Simulation summary

r2SCAN+SOC run on orthorhombic antiperovskite Ba₃SiO, electron carriers (remark: The undoped crystal's own electrons and holes change the coefficient by 10 μV/K or more up to 10¹⁹ per cm³ at 600 K and up to 10¹⁹ at 900 K, and the second set's often at heavier doping and lower temperature too. Those values hang on the gap, and on giving electrons and holes the same relaxation time. r2SCAN usually makes a gap too narrow. HSE06 gives these bands a gap of 0.60 eV) finished: maximum power factor divided by relaxation time at 300 K with a Seebeck coefficient magnitude of at least 100 μV/K = 3.3 ×10¹⁰ W/(m K² s), maximum power factor divided by relaxation time at 600 K with a Seebeck coefficient magnitude of at least 100 μV/K = 17 ×10¹⁰ W/(m K² s)